DFT (r2SCAN) predicts that fluorine diffusion along the (001) Σ5 twist boundary in fcc Ir (remark: this method missed its lab check) has a migration barrier of the pair of substitutional F and a vacancy on Ir sites (along [310]) of 1.91 eV, a migration barrier of the pair of substitutional F and a vacancy on Ir sites (along [-130]) of 1.92 eV, a migration barrier of the interstitial F (along [310]) of 1.53 eV and a migration barrier of the interstitial F (along [-130]) of 1.75 eV.